We ran DFT-PBE on a neutral silver vacancy (V_Ag) in hexagonal AgAl (P-6m2) (36-atom cell) and found that its mean outward shift of the defect site's first shell of neighbours is -0.062 Å and its largest shift of a host atom is 0.091 Å.

When a neutral cadmium vacancy (V_Cd) (site 3 of 5) in trigonal Cd5ZnSSe5 (P3m1) (36-atom cell) is calculated with DFT-PBE, the mean outward shift of the defect site's first shell of neighbours is -0.216 Å and the largest shift of a host atom is 0.238 Å.